Within r²SCAN+rVV10, K4SnSiSe6 in P1 is found to have a hole effective mass along a direction 9° from [11−1] of 2.2 m_0, a hole effective mass along a direction 18° from [1−11] of 5.5 m_0 and a hole effective mass along a direction 16° from [011] of 9.1 m_0.
tetragonal Sr₃Y₂O₆ in I4/mmm was studied in HSE06, where its calculated band gap equals 4.08 eV.
Within r²SCAN+rVV10, Na2TlSbBr6 in R3 is found to have a Tl-site V_zz of 3.23 ×10²¹ V/m², an electric field gradient asymmetry η at the thallium nucleus of 0.00, a Sb-site V_zz of -1.13 ×10²¹ V/m², an electric field gradient asymmetry η at the antimony nucleus of 0.00, a size of the Sb NMR quadrupolar coupling C_Q of 14.8 MHz and a maximum antimony nuclear quadrupole resonance (NQR) frequency of 4.44 MHz.
Within r2SCAN, tetragonal YRu₂Ge₂B in P4/mmm is found to have a R(450 nm) of 39 %, a R(550 nm) of 40 %, a R(633 nm) of 43 % and a R(650 nm) of 44 %.
Within r2SCAN, Ca3Zn8Ga in R3m is found to have a real part of the dielectric constant at a wavelength of 633 nm of -25 and an absorptive part ε_2 of the complex permittivity for 633 nm light of 22.
Within r²SCAN shifted to the HSE06 gap, trigonal Cu₂GaRuO₄ in P-3m1 is found to have a RI (long-wavelength limit) of 2.76, an ε_∞ of 7.60, an index of refraction n for 589 nm light of 3.23, a Δn (long-wavelength limit) of 0.530, a birefringence at 589 nm of 1.087 and an energy at which direct absorption first reaches 1 per micrometre of 1.83 eV.
Sr3Cu2O7 in I4/mmm was studied in r2SCAN, where its nearest-neighbour bond length d(Cu–O) equals 1.89 Å and its nearest-neighbour bond length d(Sr–O) equals 2.50 Å.
Within r2SCAN, hexagonal V₄CuAlC₂ in P-6m2 is found to have a mean Bader atomic volume of vanadium of 9.8 Å3, a mean Bader atomic volume of copper of 16.2 Å3, a mean Bader atomic volume of aluminum of 16.7 Å3 and a mean Bader atomic volume of carbon of 10.3 Å3.
Within r2SCAN, tetragonal gallium antimonate (GaSbO₄) in I4₁md is found to have a nearest-neighbour bond length d(Sb–O) of 1.95 Å and a nearest-neighbour bond length d(Ga–O) of 1.97 Å.
Within r2SCAN, monoclinic Mg₈In₂Ga in C2/m is found to have a number of electrons in occupied 4p states per Ga atom of 3.5 and a barycentre of the filled part of the Ga 4p band referenced to the Fermi energy of -2.55 eV.
Within r2SCAN, tetragonal niobium diboride (NbB₂) in I4₁/amd (remark: metallic, and in good metals electrons carry most of the heat) is found to have an electronic thermal conductivity κ_e at 300 K estimated using the Wiedemann-Franz law of 78 W/m-K, a B/G ratio of 1.42, a speed of longitudinal sound waves of 9.20 km/s, a transverse wave speed c_T of 5.55 km/s, a mean sound velocity v_m of 6.13 km/s, a Debye characteristic temperature of 871 K and a minimum lattice thermal conductivity of 2.6 W/m-K. As measured, NbB2 (P6/mmm) has a Debye temperature of 617 K (calorimetric, low-temperature heat capacity).
Zr2Ni4GaSb in P-3m1 was studied in r2SCAN, where its nearest-neighbour bond length d(Ni–Ga) equals 2.47 Å, its nearest-neighbour bond length d(Ni–Sb) equals 2.52 Å and its nearest-neighbour bond length d(Zr–Ni) equals 2.63 Å.